Calculated properties

At the HSE06 level, the Te_As–Vac_Ga center in cubic gallium arsenide (in its lowest form at each charge) (remark: it may have changed its form) shows a change in defect formation energy at -2% biaxial strain in the (001) plane, most favorable orientation, charge state -1, Fermi level at the VBM of -219 meV.
At the HSE06 level, the Al_Zn–Hᵢ center in zinc blende ZnTe (in its lowest form at each charge) (remark: the pair may not be bound; it may have changed its form; not checked against measurements) shows a change in defect formation energy at -2% biaxial strain in the (001) plane, most favorable orientation, charge state +2, Fermi level at the VBM of 246 meV.